Q: What does RPBE give for diffusion of the interstitial H along the coincidence interface of IrAl(110) with Ta-terminated WC-type TaN(0001) (coincidence-site match of 9:16 surface cells, θ = 5.9°, TaN strain -0.4%, -4.2%) (remark: the same calculation in r2SCAN missed its lab check; an idealized interface)?
A: The segregation energy from the same defect in bulk IrAl (negative if bound) is -1.42 eV.